First-principles data

An O atom (bonded to 1 In and 3 Ga; to 1 In and 2 Ga without the defect; 3.81 Å from the defect) at an O vacancy (charge +2; the missing O was bonded to 3 In and 1 Ga; nearest metals Ga at 2.3 Å, In at 2.3 Å, In at 2.4 Å, In at 2.7 Å and Ga at 2.9 Å) in amorphous indium gallium oxide with an atomic In:Ga ratio of 1:2 was studied in LAK on r²SCAN geometries (remark: such values missed their lab check; a learned potential made the glass; the sign means little, as η is near 1), where its ¹⁷O QCC (C_Q) equals 2.99 MHz.

Cl at the C position adjacent to P at the Si position in 4H-carborundum (4H polytype, charge 0, Cs symmetry, local vibrational mode: the 3rd highest of 3, mostly of atoms other than the defect's P, in a phonon gap) was studied in DFT (r2SCAN), where its kinetic energy fraction of the mode localized on the larger contributor of the 2 C neighbors at 1.81 Å from the defect P equals 0.24, its lower of the kinetic energy distribution (KED) fractions for the 2 carbon atoms 1.81 Å from the defect's phosphorus equals 0.23, its fraction of the mode's kinetic energy on a nearby C atom (larger contribution of 2 such atoms) equals 0.10, its fraction of the mode's kinetic energy on a nearby C atom (smaller contribution of 2 such atoms) equals 0.07, its mode KE fraction on one Si (2.46 Å from defect P) equals 0.05 and its mode KE fraction on one Si (2.48 Å from defect P) equals 0.04.

As at the N position adjacent to the H interstitial in GaN (gallium mononitride) (charge 0, spin 1/2, about Cs symmetry) was studied in hybrid DFT (HSE06) (remark: this charge is never the stable one), where its spin population summed over all As atoms equals 0.01 electrons, its spin population summed over all Ga atoms equals 0.33 electrons, its spin population summed over all H atoms equals 0.24 electrons and its spin population summed over all N atoms equals 0.43 electrons.

Within rev-vdW-DF2, the band of the antisymmetric Si-N stretch of N bonded to Hf and two Si (one mode per cell) at the reacting site after the step N-HfCl3* + N2H4 → N-HfCl2(NHNH2)* + HCl (earlier: HfCl4 binds at N-H and loses Cl as HCl) on (0001) surface of β-Si3N4 bearing 6.0 NH2 and 6.0 NH per square nanometer (1.5 nm² cell) (remark: the product may have lower forms) is found to have a d_avg of the bonds involved in the stretching mode of 1.709 Å.

Within DFT (r2SCAN), substitutional In on an Hf site near the amorphous HfO2/amorphous In3GaZn2O8 interface (1.2 Å into the amorphous HfO2 from interface 1, at a site bonded to 6 O, Fermi level at the VBM of amorphous In3GaZn2O8, against tetragonal In and hcp Hf) (remark: one site in one model; not checked against measurements) is found to have a ΔE_f, charge state -1 of 6.93 eV.

Within HSE06 on r²SCAN geometries, an O atom (bonded to 3 Ga; 2.68 Å from the defect) at interstitial H (charge +1; as a hydroxyl; nearest metals Ga at 2.4 Å, Zn at 2.5 Å, Zn at 2.5 Å, Ga at 2.6 Å and Ga at 2.8 Å) in amorphous gallium zinc oxide with an atomic Ga:Zn ratio of 5:1 (remark: such values missed their lab check; a learned potential made the glass) is found to have a ¹⁷O QCC (C_Q) of 5.91 MHz.

Within DFT (PBEsol), the band of the antisymmetric C-H stretch of CH3 bonded to N (mixed with the antisymmetric C-H stretch of CH3 bonded to C; the higher in wavenumber of 2 such; 2 modes per cell) at the reacting site after the step Si-H* + Mo(NtBu)2(NMe2)2 → Si-Mo(NtBu)2(NMe2)* + HNMe2 on Si(100)-(2×1), with one H on each dimer atom (1.2 nm² cell) (remark: the product may have lower forms) is found to have a d_avg of the bonds involved in the stretching mode of 1.101 Å.

Within DFT (PBEsol), diffusion of the pair of substitutional B and a vacancy on Si sites along the (103)[010] symmetric tilt grain boundary in C11b WSi2 (remark: not checked against measurements) is found to have a migration energy barrier in the [010] direction of 1.44 eV, a migration energy barrier in the [-301] direction of 2.09 eV, a lowest activation energy for migration along the boundary minus that in the bulk of 0.75 eV and a migration barrier in the easiest direction minus the bulk's, plus the segregation energy of -0.89 eV.

the reactant complex of the gas-phase protolysis TaH3Cp2 + CH3C(O)OH → TaH3(CH3C(O)O)Cp + CpH (singlet) was studied in r²SCAN-D4//ωB97X-D3(BJ) (remark: not checked against measurements), where its enthalpy relative to the separated reactants at 298 K equals -38.4 kJ mol⁻¹.

interstitial Zr in amorphous Ru46W28N26 (relaxed from the largest voids, mean over sites) was studied in RPBE on r²SCAN geometries (remark: the same calculation in r2SCAN missed its lab check; a learned potential made the glass; other atoms move most in some hops; single hops understate the barrier to diffusion), where its min E_m (single hop) equals 1.34 eV and its insertion energy at the transition state of the easiest hop, with respect to bulk Zr equals -0.44 eV.

C at the O position adjacent to Mg at the Zr position in monoclinic zirconium oxide (P21/c, No. 14) (charge 0, at a 3-fold site of O, C1 symmetry, local vibrational mode: the only one, mainly a stretch of O-C) was studied in DFT (r2SCAN), where its fraction of the mode's kinetic energy localized on the defect's C atom equals 0.60 and its mode kinetic energy fraction on O at 1.32 Å from the defect's C equals 0.39.

Within DFT (r2SCAN), an O atom (bonded to 1 In and 2 Ga; 2.99 Å from the defect) at interstitial H (charge -1; as H on metal; nearest metals Ga at 1.6 Å, Ga at 1.9 Å, Zn at 3.1 Å, In at 3.1 Å and Ga at 3.4 Å) in amorphous In-Ga-Zn-O (In:Ga:Zn = 2:1:2) (remark: such values missed their lab check; a learned potential made the glass; usually not the lowest form at this charge; includes a lasting rearrangement of the glass) is found to have a ¹⁷O QCC (C_Q) of 4.69 MHz and an electric field gradient asymmetry parameter of 0.34.

Within r²SCAN+rVV10, the reaction Si-N + H2S → Si-SH + H-N of one molecule with one Si-N bond in a-Si2N2O (at one 1.72 Å bond picked for a low transition state, with the attacked Si bonded to 1 O and 3 N, and the leaving N to 3 Si at angles of 87° and 122° to the bond) (remark: a learned potential made the glass; rough, as the saddle's unstable mode wasn't resolved; the attacked bond doesn't fully break) is found to have a zero-point correction to E_TS, with the free gas and the empty glass as reference of 0.11 eV.

Within ωB97M-V/SMD//B3LYP-D4, the reaction H2O2 + Hf(OH)3(NHHfF3) → HfF3(OOH) + Hf(OH)3(NH2) in aqueous solution (undissociated molecules at 1 mol/L in pure water, no explicit solvent) (remark: checked against only a few measurements) is found to have a change in Gibbs energy on reaction at 25 °C of -57.0 kJ mol⁻¹ and an electronic reaction energy ΔE of -50.7 kJ mol⁻¹.

As on Te's site in ZnTe (F-43m) (charge -1, no free-carrier scattering, 1e20 defects/cm³) was studied in PBEsol (partly with r²SCAN force constants) + T-matrix and Boltzmann transport (remark: the same calculation in r2SCAN missed its lab check on dopants that give free carriers), where its LTC at 300 K with the defect modelled solely by its mass difference ΔM equals 20.1 W/m-K.

Within LC-ωPBE + transition-state theory with a kT/h prefactor, a Si dangling bond (backed by three Si, a centre of the Pb family) near the interface of SiO2/Si(110) (0.9 Å into the Si from interface 1, total charge 0, reaction: Si• + H2S → Si-SH + H) (remark: one path at one site in one model; the bonds that change differ from those named; the released atom ends up bonded, not free; the products have a lower arrangement; not checked against measurements) is found to have a log10 of the reverse-reaction rate per second with zero-point vibrational energy correction, 125 °C of 2.9 and a log10 of the reverse-reaction rate per second with zero-point vibrational energy correction, 400 °C of 7.2.